{"formula": "PtPdSe2S2", "case": "sheet, +0.8% biaxial strain in its plane", "xc": "AM05", "VBM depth below vacuum [eV]": 5.15}